Calculations on a Zn substitutional on Si in 3C-SiC (3C polytype, charge 0, spin 1, about C3v symmetry, nucleus: Si with 4 C at 1.84 to 1.90 Å, 3.74 Å from the atom with the most spin, mean of 3 alike) with r2SCAN on HSE06 geometries (remark: the isotropic part lacks core polarization) yield a Fermi-contact hyperfine coupling a for silicon-29 of -1.35 MHz and a ²⁹Si dipolar hyperfine coupling T (A∥ = a_iso + 2T) of -0.70 MHz.
Calculations on a Sr substitutional on Al in ordered Ga0.75Al0.25P (#215) (ordered alloy) with hybrid DFT (HSE06) (remark: not checked against measurements) yield a 0–0 transition energy for electron capture starting from charge state 0 of 1.62 eV, a lattice relaxation energy for electron capture by the 0 charge state of 0.19 eV, a mean phonon energy Eph for capture of an electron by the 0 charge state of 27 meV, a classical NMP barrier (e⁻ capture, initial charge state 0) of 2.75 eV, a PL peak position for radiative electron capture by the 0 charge state of 1.44 eV and a photoluminescence linewidth at 300 K for recombination of a conduction-band electron with the defect in charge state 0 of 0.24 eV.